First-principles data

crystal & space group & system & method & remark & result \\
\hline
MgScIrGe & F-43m & - & DFT (PBEsol) & - & elastic stiffness constant C44 87.43 GPa; VRH Poisson's ratio 0.391 \\
Bi₄Ga₄CdSe & R3m, no. 160 & - & M08-SO & doubtful: the k-points may have missed a band edge, or a crossing of bands & theoretical band gap 1.0 eV \\
Mn₂NiSr & R3m, no. 160 & - & DFT-LDA & not the ground state; doubtful: it includes the strain energy of another functional's geometry & ΔHf 0.7 eV per atom \\
FeV₅ & Cmmm, no. 65 & - & MACE-MPA-0 (machine-learned potential) & - & lowest zone-center optical phonon frequency (negative if imaginary) 202.7 cm⁻¹ \\
sodalite-type Mg₄P₆N₁₂S & - & - & DFT (r2SCAN) & - & lowest zone-center optical phonon frequency (negative if imaginary) 173.1 cm⁻¹ \\
Ga₃NAs₂ & P3m1, no. 156 & - & DFT (PBEsol) & doubtful & bulk resistivity at room temperature 91 micro-ohm cm \\
zinc hexafluorotitanate (ZnTiF₆) & C2/m, no. 12 & - & DFT (r2SCAN) & doubtful & effective mass of electrons 5.88 m0 \\
Ca₂BaSeO₆ & R3̄, no. 148 & (0001) in-plane biaxial strain of +2% & hybrid DFT (HSE06) & - & theoretical minimum vertical band gap 4.762 eV; strain energy Es 8.167 meV atom⁻¹; mean in-plane stress σ∥ (positive = tensile) 4.444 GPa \\
CaSb₂HfO₆ & R3, no. 146 & in the CaSb₂TiO₆ lattice & DFT (PBEsol) & - & ⟨dNN⟩ 2.051 angstrom; ⟨d⟩ from the Hf site to its 6 NNs 2.090 angstrom \\
L12 CrNi3 & Pm-3m & +2% uniaxial strain along [001], other dimensions held & WC & - & magnetic moment per atom 0.5 μB/atom \\
ZnMnSn & P4/nmm & - & DFT (PBEsol) & not the ground state & average DOS within approximately ±0.2 eV of the Fermi level 0.557 states/eV per atom; spin polarisation of the electronic states near the Fermi level -39.73 %; Voigt–Reuss–Hill shear modulus 48.19 GPa; E_VRH 124.0 GPa; elastic stiffness constant C11 151.4 GPa; elastic stiffness constant C12 67.76 GPa \\
AlInNa₂S₄ & I4̄, no. 82 & - & PET-OMAD-S (machine-learned potential) & - & Voigt–Reuss–Hill shear modulus 7.74 GPa; E_VRH 21.39 GPa; elastic stiffness constant C11 66.18 GPa; elastic stiffness constant C12 27.65 GPa; elastic stiffness constant C13 30.94 GPa; elastic stiffness constant C33 25.51 GPa \\
CdMnSr₂O₂Se₂ & Cm, no. 8 & - & DFT (r2SCAN) & doubtful & directionally averaged hole effective mass (harmonic mean) 4.505 m0 \\
NbTaSc₂Ge₂ & P4̄m2, no. 115 & - & MS1 & - & average DOS within approximately ±0.2 eV of the Fermi level 0.927 states/eV per atom \\
WTi₂ & C2/m, no. 12 & - & DFT (r2SCAN) & - & V/N 17 A^3/atom \\
MgGeN2 & I-42d & -1.2% biaxial strain in the (110) plane & DFT (r2SCAN) & - & ε⊥ (normal to the (110) plane) 0.910 % \\
Ga₅PAs₄ & I4̄m2, no. 119 & - & DFT-LDA & - & effective mass of electrons 0.03 m0 \\
RhLaAs & I4₁md, no. 109 & (001) in-plane biaxial strain of -0.75% & hybrid DFT (HSE06) & - & average DOS within approximately ±0.2 eV of the Fermi level 0.394 states/eV per atom; strain energy Es 0.866 meV atom⁻¹; mean in-plane stress σ∥ (positive = tensile) -0.867 GPa \\
V₂TiCN₂ & P3m1, no. 156 & - & BEEF-vdW & - & magnetic moment per atom 0.1 μB/atom \\
Ba₂HFI₂ & P4̄m2, no. 115 & +1.6% uniaxial deformation along [110], cell otherwise fixed & HSE06+BSE & - & refractive index at 589 nm including excitonic effects 2.245 \\
GaRh₂Ta & I4/mmm, no. 139 & in the HfRh₂Ga lattice & hybrid DFT (HSE06) & - & theoretical band gap 0.0 eV \\
Bi₂AuK₄Rb & R3̄m, no. 166 & - & vdW-DF-cx & - & theoretical minimum vertical band gap 0.694 eV \\
CaCdSi2N4 & I-4 & on the lattice of CaZnSi2N4 & DFT (r2SCAN) & - & ⟨dNN⟩ 1.855 angstrom; ⟨d⟩ from the Cd site to its 4 NNs 2.252 angstrom \\
GaAgY & P6₃/mmc, no. 194 & - & hybrid DFT (HSE06) & doubtful: it includes the strain energy of another functional's geometry & ΔHf -0.5 eV per atom \\